## Ruddlesden–Popper BaLa2In2O7, vacancy on the O sublattice, site 8j at 0.31 0.31 0.29, in the growth that favours it most
r2SCAN with HSE06 band edges results
remark: further charges may be stable
defect formation energy ΔHD,q (q = +2, EF = EV): -3.37 eV
defect formation energy ΔHD,q (q = +1, EF = EV): -0.57 eV
defect formation energy ΔHD,q (q = 0, EF = EV): 2.73 eV

## Y2O2Te in I4/mmm, Cl on O's site, in the growth that favours it most
r2SCAN with HSE06 band edges results
defect formation energy ΔHD,q (q = +1, EF = EV): 0.39 eV
defect formation energy ΔHD,q (q = 0, EF = EV): 1.99 eV

## pseudowollastonite-type strontium metasilicate, substitutional Tm on the Sr site, site 8f at 0.09 0.24 0.5, in the growth that favours it most
r2SCAN with HSE06 band edges results
remark: further charges may be stable
defect formation energy ΔHD,q (q = +1, EF = EV): -3.52 eV
defect formation energy ΔHD,q (q = -1, EF = EV): 8.52 eV

## Ga4SnSb2Se in No. 121, Sb-on-Sn antisite, in the growth that favours it most
r2SCAN+rVV10 with HSE06 band edges results
defect formation energy ΔHD,q (q = +1, EF = EV): -0.17 eV
defect formation energy ΔHD,q (q = 0, EF = EV): 0.50 eV

## Ga27As26N in P1, As on Ga's site, site 1a at 0.26 0.52 0.93, in the growth that favours it most
r2SCAN with HSE06 band edges results
remark: further charges may be stable
defect formation energy ΔHD,q (q = +2, EF = EV): 1.66 eV
defect formation energy ΔHD,q (q = +1, EF = EV): 2.10 eV
defect formation energy ΔHD,q (q = 0, EF = EV): 2.93 eV

## strontium pyrotantalate in No. 63, vacancy on the O sublattice, site 8f at 0 0.21 0.01, in the growth that favours it most
r2SCAN with HSE06 band edges results
remark: further charges may be stable; The perfect crystal gains by a distortion that a defect or a carrier set off in another calculation, so it is probably unstable at 0 K, and these numbers are for the undistorted form
defect formation energy ΔHD,q (q = +2, EF = EV): -6.55 eV
defect formation energy ΔHD,q (q = +1, EF = EV): -2.72 eV

## Cu2MgSnTe4 in No. 82, substitutional N on the Te site, in the growth that favours it most
r2SCAN+rVV10 with HSE06 band edges results
defect formation energy ΔHD,q (q = 0, EF = EV): 2.97 eV
defect formation energy ΔHD,q (q = -1, EF = EV): 3.02 eV

## cadmium germanium nitride in No. 122, vacancy on the N sublattice, in equilibrium with the phases into which the crystal would decompose
r2SCAN with HSE06 band edges results
defect formation energy ΔHD,q (q = +3, EF = EV): -0.66 eV
defect formation energy ΔHD,q (q = +2, EF = EV): -0.16 eV
defect formation energy ΔHD,q (q = +1, EF = EV): 0.35 eV
defect formation energy ΔHD,q (q = 0, EF = EV): 2.35 eV